* TiGe2O6 (space group C2, no. 5): r2SCAN meta-GGA (remark: doubtful) hole mass (harmonic mean over directions) 4.004 m_e
* Y3Ga2InN6 (space group Cm, no. 8): DFT (PBE) hole mass (harmonic mean over directions) 0.585 m_e
* rhombohedral MoS2, nanosheet, 2-layer-thick film: r2SCAN meta-GGA hole mass (harmonic mean over directions) 0.931 m_e
* ordered Zn0.5Cd0.5Ge0.5Si0.5O3 (space group Pc, no. 7): mBJ hole mass (harmonic mean over directions) 1.957 m_e
* BiSbTe3 (space group P2/m, no. 10), nanosheet, 2-layer-thick film: PBEsol+D3(BJ) hole mass (harmonic mean over directions) 0.190 m_e
* ordered YSc1.5Al0.5N3 (space group C2/m, no. 12): r2SCAN meta-GGA hole mass (harmonic mean over directions) 0.406 m_e, shear modulus (Hill average) 131.5 GPa, Young's modulus (Hill average) 322.5 GPa
* ordered Mg0.2Cd0.8Se (space group Cm, no. 8): DFT-LDA hole mass (harmonic mean over directions) 0.208 m_e
* AlAsO4 (space group P3121, no. 152): revPBE+D3(BJ) (remark: doubtful) hole mass (harmonic mean over directions) 3.798 m_e
* CdSnI3Br (space group Cm, no. 8), nanosheet, 1 ML: DFT-LDA hole mass (harmonic mean over directions) 0.709 m_e
* Ba4H3FCl4 (space group I-42m, no. 121): DFT (PBE) hole mass (harmonic mean over directions) 1.532 m_e, energy of mixing from BaFCl and BaHCl in the P4/nmm structure 0.014 meV/atom
* tetradymite-type Sb2SeTe2, nanosheet, 1 ML: PBE+D3(BJ) (remark: doubtful) hole mass (harmonic mean over directions) 0.225 m_e
* In2Ga4ScAlO12 (space group P1): DFT (PBEsol) hole mass (harmonic mean over directions) 0.897 m_e, energy of mixing from InGa2AlO6 and InGa2ScO6 in the Cm structure 5.776 meV/atom
* SnSiC2 (space group P3m1): GLLB-SC hole mass (harmonic mean over directions) 0.447 m_e
* ordered Mg2Sn0.5Si0.5O4 (space group F-43m, no. 216): RPBE (remark: doubtful) hole mass (harmonic mean over directions) 3.578 m_e
* ordered InTe0.25S0.25Se0.5 (space group Cm, no. 8): PBE+D4 (remark: doubtful: the gap is so narrow that the bands may be inverted) hole mass (harmonic mean over directions) 0.080 m_e
* LiTaO3 (space group C2/m, no. 12): DFT-LDA (remark: doubtful) hole mass (harmonic mean over directions) 1.641 m_e